| Compound | System | Functional | Remark | Result |
|---|---|---|---|---|
| CO adsorbed on Ir(211) | - | rev-vdW-DF2 | this method missed its lab check | chemisorption or physisorption energy (negative if bound) -2.45 eV; reaction energy to form it from the gases CH₄, H₂O and H₂ 0.30 eV |
| Hf(NEtMe)4 adsorbed on 4H-SiC(0001), with one OH on each top Si atom | coverage 0.56 per nm², intact | ωB97M-V//r2SCAN+rVV10 | not checked against measurements; an idealized termination | E_slab+ads − E_slab − E_ads,free -0.88 eV |
| Rh(acac)(CO)2 adsorbed on Rh(111) precovered with 7.6 O per nm² | 1.57 nm² cell, acac: acetylacetonate | optB88-vdW//rev-vdW-DF2 | the same calculation in rev-vdW-DF2 missed its lab check on clean surfaces; the layer rearranges into a higher form than its reference, and a lower one may exist; the search may have missed a lower arrangement of the layer | chemisorption or physisorption energy (negative if bound) -1.57 eV; weakening of adsorption relative to the clean surface (positive if weaker) 1.70 eV |
| RuCp2 adsorbed on hydroxylated anatase TiO2(001), with 4.7 terminal OH per nm² | coverage 0.78 per nm², intact | rev-vdW-DF2//r2SCAN+rVV10 | not checked against measurements; the real surface's reconstruction is left out | E_slab+ads − E_slab − E_ads,free -0.67 eV |
| H₂O adsorbed on hydroxylated m-HfO₂(001), 7.6 bridging OH nm⁻² | coverage 0.95 per nm², intact | RPA@PBEsol//r2SCAN+rVV10 | not checked against measurements | E_slab+ads − E_slab − E_ads,free -0.83 eV |
| AlCl₃ on the bare cobalt (0001) surface | coverage 1.19 per nm², intact | rev-vdW-DF2 | the same calculation in r2SCAN+rVV10 missed its lab check; counts from the monomer, though the vapour can be largely dimers; at best metastable, as a reacted form is lower in r2SCAN+rVV10 | E_slab+ads − E_slab − E_ads,free -1.72 eV |
| CH₂NH(ads) on NiSi(111) with Ni/Si termination | - | r2SCAN+rVV10//rev-vdW-DF2 | the same calculation in rev-vdW-DF2 missed its lab check | chemisorption or physisorption energy (negative if bound) -2.77 eV; reaction energy to form it from the gases CH₄, NH₃ and H₂ -0.09 eV |
| Mo(321) with adsorbed N₂H₄ | - | optB88-vdW//rev-vdW-DF2 | the same calculation in rev-vdW-DF2 missed its lab check | chemisorption or physisorption energy (negative if bound) -1.85 eV; E_f (vs. NH₃(g), H₂(g)) 0.03 eV |
| EtOH adsorbed on β-Si3N4(0001) with 6.0 OH and 6.0 NH per nm² | coverage 0.67 per nm², intact | rev-vdW-DF2//r2SCAN+rVV10 | not checked against measurements; the surface is metastable, as it has a lower form | E_slab+ads − E_slab − E_ads,free -0.73 eV |
| CpH adsorbed on bare RuAl(110) | coverage 1.00 per nm², intact | vdW-DF2 | the same calculation in r2SCAN+rVV10 missed its lab check | E_slab+ads − E_slab − E_ads,free -0.78 eV |
| trimethylchlorosilane (TMCS) adsorbed on clean W(110) | coverage 0.88 per nm², intact | r2SCAN+rVV10 | this method missed its lab check; at best metastable, as a reacted form is lower in r2SCAN+rVV10 | E_slab+ads − E_slab − E_ads,free -0.79 eV |
| CF2 adsorbed on bare Si(100), with buckled dimers (p(2×2)) | coverage 0.85 per nm², intact | RPA+rSE@PBEsol//r2SCAN+rVV10 | not checked against measurements | E_slab+ads − E_slab − E_ads,free -2.21 eV |